Computed values

## Ir19Mg10B16 in I-43m, cubic, (110) facet, terminated by Mg4Ir3B4 over 2 Ir and, on the other side, terminated by 2 Ir over B, Ir2B2 and MgIr2B
r2SCAN meta-GGA results
average surface energy: 1.95 J m⁻²
isotropic part of the mean tensile surface stress: 1.4 N/m

## Zn2LaSrSi2 in P-3m1, trigonal, (0001) facet, terminated by ZnSi over La and, on the other side, terminated by Sr over ZnSi
r2SCAN meta-GGA results
average surface energy: 1.01 J m⁻²
isotropic part of the mean tensile surface stress: -0.6 N/m

## GaCu2YSr2O7 in Ima2, orthorhombic, (310) facet, terminated by Cu over Ga and, on the other side, terminated by Cu over SrO2
r2SCAN meta-GGA results
average surface energy: 1.26 J m⁻²
isotropic part of the mean tensile surface stress: 0.2 N/m

## ZrSc3O in Cm, monoclinic, (001) facet, terminated by Zr over Sc and, on the other side, terminated by ScZr over 2 Sc
r2SCAN meta-GGA results
average surface energy: 1.51 J m⁻²
isotropic part of the mean tensile surface stress: 0.6 N/m

## Mg6In5Sn in Immm, (011) surface, ending in half a plane of Mg over Sn and, on the other side, ending in half a plane of Mg over In, Mg, In, Mg, In, Mg, In, Mg and In
r2SCAN meta-GGA results
average surface energy: 0.67 J m⁻²
isotropic part of the mean tensile surface stress: 0.6 N/m

## Ba2CoAuN in P4/mmm, (001) surface, ending in Ba2N over CoAu and, on the other side, ending in CoAu over Ba2N
r2SCAN meta-GGA results
average surface energy: 1.00 J m⁻²
isotropic part of the mean tensile surface stress: 0.9 N/m

## A-site-ordered perovskite Ru4Cu3CaO12, (110) facet, terminated by 2 O over O
r2SCAN meta-GGA results
average surface energy: 1.51 J m⁻²
isotropic part of the mean tensile surface stress: 1.2 N/m

## Cu3NbP4O16 in Pm, monoclinic, (011) facet, terminated by 2 O over P and, on the other side, terminated by O over O and P
r2SCAN meta-GGA results
average surface energy: 0.49 J m⁻²
isotropic part of the mean tensile surface stress: -0.2 N/m

## Ta3S5 in P1, (001) surface, ending in Ta over S and S and, on the other side, ending in S over S, Ta and S
r2SCAN meta-GGA results
average surface energy: 1.13 J m⁻²
isotropic part of the mean tensile surface stress: 0.1 N/m

## La3Pd2ZnIn3 in P-62m, (11-21) surface, ending in half a plane of ZnIn over 2 Pd and, on the other side, ending in half a plane of ZnIn over La
r2SCAN meta-GGA results
average surface energy: 1.00 J m⁻²
isotropic part of the mean tensile surface stress: 0.9 N/m

## Ni2MnGa in Fm-3m, (111) surface, ending in Mn over Ni and, on the other side, ending in Ni over Ga
r2SCAN meta-GGA results
average surface energy: 1.93 J m⁻²
isotropic part of the mean tensile surface stress: 2.3 N/m

## CoTi2O2(PO4)2 in P21/c, (100) surface, ending in half a plane of Co over O
r2SCAN+U results
average surface energy: 1.04 J m⁻²
occupied surface-state level above the bulk VBM: 0.31 eV
isotropic part of the mean tensile surface stress: 0.8 N/m

## Ni4FeY in Cmmm, orthorhombic, (110) facet, terminated by Ni over FeNi and, on the other side, terminated by YNi over Ni
r2SCAN meta-GGA results
average surface energy: 2.01 J m⁻²
isotropic part of the mean tensile surface stress: 1.5 N/m

## Bi10O24Se3 in C2, monoclinic, (20-1) facet, terminated by O over O and BiSe and, on the other side, terminated by Bi over 4 O
r2SCAN meta-GGA results
average surface energy: 0.68 J m⁻²
isotropic part of the mean tensile surface stress: -0.4 N/m

## Cu2Zr2Si2AsP in P4mm, tetragonal, (101) facet, terminated by As over CuSi and, on the other side, terminated by P over CuSi
r2SCAN meta-GGA results
average surface energy: 1.70 J m⁻²
isotropic part of the mean tensile surface stress: 1.6 N/m

## Ca9Sn3N2 in P-3m1, (10-10) surface, ending in 2 Ca over SnN and, on the other side, ending in CaSn over 2 Ca
r2SCAN meta-GGA results
average surface energy: 0.78 J m⁻²
isotropic part of the mean tensile surface stress: 0.0 N/m